At the PBE0-D3(BJ)//ωB97X-D3(BJ) level, the gas-phase ligand exchange RhCp(CO)2 + Al(CH3)3 → Rh(CH3)(CO)2 + Al(CH3)2Cp (remark: not checked against measurements) shows a reaction enthalpy at 298 K of 147.1 kJ/mol.